First-principles data

At the r²SCAN molecular dynamics level, a knocked-on silicon atom in Si$_{3}$N$_{4}$ (trisilicon tetranitride) (β-Si3N4 structure, bonded to 4 N, 182-atom cell at 0 K, kicked along [-0.54 0.06 0.49 -1], 34° from pointing at a bonded neighbour, on a line that passes 0.3 Å from the Si atom 3.0 Å ahead) (remark: not checked against measurements; from the kinematics of one head-on collision with a free atom) shows a minimum incident H ion energy to transfer the threshold displacement energy (any surviving defect) of 695 eV, a minimum incident He ion energy to transfer the threshold displacement energy (any surviving defect) of 213 eV, a minimum incident B ion energy to transfer the threshold displacement energy (any surviving defect) of 116 eV, a minimum incident F ion energy to transfer the threshold displacement energy (any surviving defect) of 96.6 eV, a minimum incident Ar ion energy to transfer the threshold displacement energy (any surviving defect) of 95.9 eV and a minimum incident As ion energy to transfer the threshold displacement energy (any surviving defect) of 117 eV.
At the r²SCAN molecular dynamics level, a knocked-on aluminum atom in AlSb (aluminium antimonide) in F-43m, No. 216 (bonded to 4 Sb, 144-atom cell at 0 K, kicked along [0.27 -0.77 1], 48° from pointing at a bonded neighbour, on a line that passes 1.1 Å from the Al atom 4.2 Å ahead) (remark: not checked against measurements; from the kinematics of one head-on collision with a free atom) shows a minimum incident H ion energy to transfer the threshold displacement energy (any surviving defect) of 68.6 eV, a minimum incident He ion energy to transfer the threshold displacement energy (any surviving defect) of 21.2 eV, a minimum incident B ion energy to transfer the threshold displacement energy (any surviving defect) of 11.7 eV, a minimum incident F ion energy to transfer the threshold displacement energy (any surviving defect) of 9.82 eV, a minimum incident Ar ion energy to transfer the threshold displacement energy (any surviving defect) of 9.89 eV and a minimum incident As ion energy to transfer the threshold displacement energy (any surviving defect) of 12.2 eV.
At the r²SCAN molecular dynamics level, a knocked-on tellurium atom in Sb$_{2}$Te$_{3}$ (antimony tritelluride) (tetradymite structure, bonded to 3 Sb, 140-atom cell at 0 K, at r2SCAN+rVV10's lattice, kicked about 3° off [000-1], 121° from pointing at a bonded neighbour, on a line that passes 2.2 Å from the Sb atom 4.8 Å ahead) (remark: not checked against measurements; from the kinematics of one head-on collision with a free atom) shows a minimum incident H ion energy to transfer the threshold displacement energy (any surviving defect) of 334 eV, a minimum incident He ion energy to transfer the threshold displacement energy (any surviving defect) of 88.2 eV, a minimum incident B ion energy to transfer the threshold displacement energy (any surviving defect) of 36.1 eV, a minimum incident F ion energy to transfer the threshold displacement energy (any surviving defect) of 23.0 eV, a minimum incident Ar ion energy to transfer the threshold displacement energy (any surviving defect) of 14.3 eV and a minimum incident As ion energy to transfer the threshold displacement energy (any surviving defect) of 11.2 eV.